First-principles data

Crystal & System & Functional & Remark & Log10 of the uptake rate on W(110) over that on SiO2 (150 °C) & Log10 of the uptake rate on W(110) over that on SiO2 (250 °C) \\
\hline
bare W(110) as against amorphous SiO2 with 4.1 × 10¹⁴ OH/cm² & initial uptake of HfI4 after the inhibitor (dimethylamino)trimethylsilane (100 Pa; a layer with a one-molecule gap in each cell wherever it stays), precursor partial pressure 10 Pa & transition-state theory on rev-vdW-DF2//r2SCAN+rVV10 (no better than guessing on published processes) & this method missed its lab check on sticking probabilities; first steps on ideal surfaces, not a film's selectivity; one patch of a glass that a learned potential made; the reference surface relaxed to a lower form; the slab has a lower form; this approach missed its lab check on selectivity; uptake on SiO2 may be too high; uptake on W(110) may be too high & 6.2 & 6.0 \\